Computed values

According to CCSD(T)//ωB97X-D3(BJ), RhBr(CO)2⁻ formation through loss of neutral CO in DEA to gaseous RhBr(CO)3 (remark: not checked against measurements) has a thermochemical threshold energy at 0 K of -0.99 eV. According to PBE0-D3(BJ), gaseous [In(OtBu)]2 has a shortest In-O distance (centre to ligand) of 2.228 Å, a longest In-O distance (centre to ligand) of 2.248 Å, an intrinsic atomic orbital charge on the central In of 0.43 e, a Bader charge on the central In of 0.72 e and a distance between the two central atoms of 3.593 Å. According to rev-vdW-DF2//r²SCAN+rVV10, Si(nPr)Cl3 adsorbed on amorphous HfO2 with 6.7 OH per nm² (coverage 0.84 per nm², reacted: split into SiC3H7Cl2 (on O) and Cl (on Hf), 1 Si-Cl bond opened) (remark: not checked against measurements; one small patch, and a learned potential made the glass; other products may be lower) has a reactive adsorption energy from the gas (negative if exothermic) of -1.77 eV. At the r²SCAN level, an O atom (bonded to 3 In and 1 Zn; 2.99 Å from the defect) at interstitial H (charge -1; as H on metal; nearest metals Ga at 1.8 Å, In at 2.1 Å, Zn at 2.6 Å, Zn at 2.7 Å and In at 3.0 Å) in amorphous In-Ga-Zn oxide (In:Ga:Zn = 2:1:1) (remark: not checked against measurements; a learned potential made the glass; usually not the lowest form at this charge; without the cell's charged background, about 0.2 eV higher per unit of positive charge; with the core hole its sign may differ) shows an initial-state O 1s binding-energy shift (relative to its element's mean in the defect-free film) of 0.43 eV and an initial-state O 1s binding-energy shift (relative to the same atom without the defect) of -0.08 eV. According to harmonic transition-state theory on RPBE//rev-vdW-DF2, C2H6* → C2H5* + H* on Al/Ir-terminated IrAl(110) (remark: the reactant is unbound in this method, so this means little) has a log10 of the forward rate constant in s⁻¹ (200 °C) of 2.8, a log10 of the forward rate constant in s⁻¹ (300 °C) of 4.3 and a log10 of the forward rate constant in s⁻¹ (400 °C) of 5.3. At the RPBE//rev-vdW-DF2 level, Ru(dmbd) adsorbed on Ru(10-15) (dmbd: 2,3-dimethylbutadiene) (remark: the same calculation in rev-vdW-DF2 missed its lab check) shows a formation energy (against Ru(s), CH4(g) and H2(g)) of 5.50 eV. At the RPBE//rev-vdW-DF2 level, CH3CH(CH3)NH* → CH3CH(CH3)N* + H* on the Si-terminated NiSi2(111) surface (remark: not checked against measurements) shows a reaction energy (each species adsorbed separately) of 1.20 eV. According to B3LYP-D4/C-PCM with no outer waters, [MoO2F4]³⁻(aq) (distorted octahedral, S = 1/2) has a highest harmonic wavenumber of 851 cm-1. At the HSE06-D3(BJ)//r²SCAN+rVV10 with a ωB97M-V cluster correction level, the reaction SiHCl3(g) → SiHCl2* + Cl* (dissociative adsorption; SiHCl2 goes to the Si atom and Cl to the Ga atom) at the two atoms of one dimer (bare Si and bare Ga) on otherwise H-covered Si(001)-2×1 (2.36 nm² cell) (remark: not checked against measurements) shows an adsorption energy before reaction (negative if bound) of -0.52 eV. At the LC-ωPBE-D3(BJ)/SMD//B3LYP-D4 level, Si nitride Si-N bond cleavage by OH⁻ (Si(NH2)2(OH)-N(SiH3)2 cluster, aqueous phase) (3 additional explicit water molecules, 1 M etchant, associative pathway, not the lowest path found) (remark: this method missed its lab check; ωB97M-V's Si-N barriers are far below those from measured etch rates) shows a Gibbs energy barrier at 25 °C (largest rise from the reactants or any minimum reached first) of 68.7 kJ/mol. At the PBEsol level, Ag diffusion along the Σ9 (221)[1-10] symmetric tilt grain boundary in fcc Cu (remark: the same calculation in r2SCAN missed its lab check) shows a segregation energy from its most stable site in bulk Cu (negative if bound) of -0.22 eV. At the RPBE//r²SCAN+rVV10 level, the reaction HBr(g) → HBr(surface, split or whole) on otherwise clean, siloxane-terminated (0001) surface of α-quartz SiO2 at an adsorbed HBr coverage of 7.0 nm⁻² (simulation cell with a 1.44 nm² cross-section parallel to the surface) (remark: not checked against measurements; a rebuilt layer, which a real surface needn't reach) shows a mean reaction energy (from zero up to this coverage) of -0.10 eV and a mean reaction energy (from 4.9 per nm² up to this coverage) of 0.43 eV.